Simulation summary

Formula	Symmetry	System	Functional	Debye temperature (elastic) [K]
rhombohedral K$_{4}$CdAs$_{2}$	R-3m	-	BLYP+D3(BJ)	174.8
triclinic La$_{4}$ScGa$_{3}$O$_{12}$	P-1	-	PBEsol	497.1
rhombohedral CsRb$_{3}$Gd$_{4}$Te$_{8}$	R-3m	-	HSE06	171.1
tetragonal Bi$_{2}$Sb$_{4}$O$_{8}$BrCl	I4/mmm	-	PBEsol	303.4
rhombohedral Ba$_{2}$IrAl	R3m	-	PBEsol	96.53
BaAl2TiO6	R-3	-	PBEsol	512.8
monoclinic Pt$_{16}$ZrBi	C2/m	-	PBEsol	254.4
trigonal Pb$_{2}$BO$_{3}$Br	P321	-	PBEsol	186.8
trigonal CsKSn$_{2}$As$_{2}$	P3m1	-	r2SCAN	198.2
monoclinic Y$_{6}$As$_{2}$P$_{3}$Te	C2/m	at the lattice parameters of La$_{6}$As$_{2}$P$_{3}$Te	r2SCAN	300.7
monoclinic K$_{4}$ThS$_{4}$	C2/m	-	HSE06	205.8
HfGe	Pnma	on the lattice of HfSi	PBEsol	357.6